DFT results

pristine p(2×2)-reconstructed Ge(100) with buckled dimers, surface Ge atom (bonded to 3 Ge, and to N of the adsorbate; 0.7 Å below the adsorbate-free surface's top heavy atom; one of 2 alike) beside the adsorbed product of the step N2H4 → NHNH2* + H* (N2H4 dissociates at a bond to H), coverage 0.78 × 10¹⁴ cm⁻² by r2SCAN+rVV10 (remark: the product may have lower forms) => shortest bond length Ge-Ge 2.44 Å, longest bond length Ge-Ge 2.46 Å, bond length Ge-N (to the adsorbate) 1.94 Å